In experiments on KAlSi2O6 (leucite, I41/a), the refractive index is 1.508 (at 589 nm, mean index). In experiments on KAlSi2O6 (leucite, tetragonal, I41/a), the size of the birefringence is 0.001 (at 589 nm, uniaxial positive). PBEsol, of the electrons alone, at long wavelengths gives KAlSi2O6 (P21) an index of refraction of 1.538 and an optical anisotropy Δn of 0.014.

r2SCAN, of the electrons alone gives niobium dioxyfluoride (NbO2F) (P-6m2, No. 187) an index of refraction of 1.969 and an optical anisotropy Δn of 0.465.